DFT results

Au_i in amorphous HfO₂, net charge +1, mean of the cells; HSE06 on r2SCAN geometries (remark: not checked against measurements; a learned potential made the glass; may be too low, as a lower state was found; a lower path may be missing); barrier to migrate 10 Å from its lowest site: 3.04 eV
interstitial Ir atom in a-SiOₓ (x = 1.5), net charge +1, mean of the cells; r2SCAN (remark: not checked against measurements; the glass is a bond-switching model; an electronic state is unsure; a lower path may be missing); barrier to migrate 10 Å from its lowest site: 4.58 eV
an extra Mo atom in amorphous SiOₓ with x = 1.5, charge 0, mean over cells; HSE06 on r2SCAN geometries (remark: not checked against measurements; the glass is a bond-switching model; an electronic state is unsure); barrier to migrate 10 Å from its lowest site: 3.70 eV
Y_i in amorphous Ta₂O₅, net charge +3, mean of the cells; r2SCAN+rVV10 on r2SCAN geometries (remark: not checked against measurements; a learned potential made the glass); barrier to migrate 10 Å from its lowest site: 2.80 eV
an extra Cs atom in amorphous Si2N2O, charge +1, mean over cells; r2SCAN+rVV10 on r2SCAN geometries (remark: not checked against measurements; a learned potential made the glass; the guest binds to a flaw of the glass in some cells; the glass settles at the lowest site, which raises the barrier; a lower path may be missing); barrier to migrate 10 Å from its lowest site: 7.51 eV
interstitial Ge atom in organosilicate glass (SiCOH) with 25% CH₂ bridges, net charge 0, mean of the cells; PBEsol on r2SCAN geometries (remark: not checked against measurements; the glass is a bond-switching model); barrier to migrate 10 Å from its lowest site: 2.33 eV
an extra Ni atom in densified amorphous SiO2, charge +1, mean over cells; DD-PBE0 on r2SCAN geometries (remark: not checked against measurements; the glass is a bond-switching model); barrier to migrate 10 Å from its lowest site: 0.60 eV
Al_i in amorphous MgAl₂O₄, net charge +3, mean of the cells; r2SCAN (remark: not checked against measurements; a learned potential made the glass; a lower path may be missing); barrier to migrate 10 Å from its lowest site: 3.22 eV
Mo_i in amorphous Ta₃N₅, net charge +6, mean of the cells; r2SCAN (remark: not checked against measurements; a learned potential made the glass; a lower path may be missing); barrier to migrate 10 Å from its lowest site: 5.47 eV
an extra Ir atom in amorphous Nb2O5, charge +1, mean over cells; HSE06 on r2SCAN geometries (remark: not checked against measurements; a learned potential made the glass); barrier to migrate 10 Å from its lowest site: 2.37 eV
interstitial W atom in a-SiOₓ (x = 1.5), net charge 0, mean of the cells; r2SCAN+rVV10 on r2SCAN geometries (remark: not checked against measurements; the glass is a bond-switching model; an electronic state is unsure); barrier to migrate 10 Å from its lowest site: 3.52 eV
Mo_i in amorphous ZnSnO₃, net charge +5, mean of the cells; HSE06 on r2SCAN geometries (remark: not checked against measurements; a learned potential made the glass; charge or spin leaves the guest in some cells; an electronic state is unsure; a saddle is unconfirmed; a lower path may be missing); barrier to migrate 10 Å from its lowest site: 8.04 eV
an extra Ni atom in hydrogenated amorphous silicon carbide (SiC:H) with 42% H, charge 0, mean over cells; r2SCAN (remark: not checked against measurements; the glass is a bond-switching model); barrier to migrate 10 Å from its lowest site: 1.95 eV
an extra Tl atom in porous organosilicate glass (SiCOH) with two methyl groups to three Si, charge +1, mean over cells; r2SCAN (remark: not checked against measurements; the glass is a bond-switching model; a saddle is unconfirmed); barrier to migrate 10 Å from its lowest site: 0.45 eV
Co_i in amorphous MgAl₂O₄, net charge +1, mean of the cells; r2SCAN (remark: not checked against measurements; a learned potential made the glass); barrier to migrate 10 Å from its lowest site: 1.80 eV
an extra Sb atom in hydrogenated amorphous silicon carbide (SiC:H) with 42% H, charge 0, mean over cells; HSE06 on r2SCAN geometries (remark: not checked against measurements; the glass is a bond-switching model; a lower path may be missing); barrier to migrate 10 Å from its lowest site: 3.08 eV
extra Ir atom in organosilicate low-k glass (SiCOH) with one methyl group bonded to each Si, net charge 0, mean of the cells; PBEsol on r2SCAN geometries (remark: not checked against measurements; the glass is a bond-switching model; a saddle is unconfirmed); barrier to migrate 10 Å from its lowest site: 2.25 eV
Mg_i in amorphous SrTiO₃, net charge +2, mean of the cells; DD-PBE0 on r2SCAN geometries (remark: not checked against measurements; a learned potential made the glass); barrier to migrate 10 Å from its lowest site: 2.11 eV
In_i in amorphous LaAlO₃, net charge +3, mean of the cells; HSE06 on r2SCAN geometries (remark: not checked against measurements; a learned potential made the glass; a lower path may be missing); barrier to migrate 10 Å from its lowest site: 3.38 eV
extra Ag atom in porous OSG (SiCOH) with CH3:Si = 2:3, net charge +1, mean of the cells; r2SCAN (remark: not checked against measurements; the glass is a bond-switching model; a lower path may be missing); barrier to migrate 10 Å from its lowest site: 0.73 eV
Ag_i in amorphous InGaZnO₄, net charge +2, mean of the cells; HSE06 on r2SCAN geometries (remark: not checked against measurements; a learned potential made the glass); barrier to migrate 10 Å from its lowest site: 2.59 eV
an extra Mo atom in hydrogenated amorphous silicon carbonitride (SiCN:H) with 21% H, charge 0, mean over cells; PBEsol on r2SCAN geometries (remark: not checked against measurements; the glass is a bond-switching model; the guest binds to a flaw of the glass in some cells; a lower path may be missing; the glass settles at the lowest site, which raises the barrier); barrier to migrate 10 Å from its lowest site: 5.31 eV
extra Ir atom in porous OSG (SiCOH) with CH3:Si = 2:3, net charge 0, mean of the cells; PBEsol on r2SCAN geometries (remark: not checked against measurements; the glass is a bond-switching model; a saddle is unconfirmed); barrier to migrate 10 Å from its lowest site: 1.90 eV
Ir_i in amorphous Na₂Si₂O₅, net charge 0, mean of the cells; r2SCAN+rVV10 on r2SCAN geometries (remark: not checked against measurements; a learned potential made the glass); barrier to migrate 10 Å from its lowest site: 2.64 eV